Simulation summary

- InGaZnO₄ with an amorphous structure, Zn atom (neighbours O at 1.93, 1.97, 1.99 and 2.07 Å; H at 1.81 Å; nearest metal Zn at 2.80 Å; 1.81 Å from the defect) at an O vacancy holding two H (charge +1; as two H on metals; the missing O was bonded to 1 Ga and 3 Zn; nearest metals Zn at 1.8 Å, Zn at 1.9 Å, Zn at 2.6 Å, Ga at 3.1 Å and In at 3.4 Å): r2SCAN (remark: a learned potential made the glass; the structure isn't a minimum in HSE06; this form is never the stable one in HSE06) l = 0 component of the spin population in the atom's PAW augmentation sphere -0.009 electrons, p-electron spin moment of the atom within its PAW sphere -0.003 electrons, d-orbital spin population in the atom's PAW sphere 0.064 electrons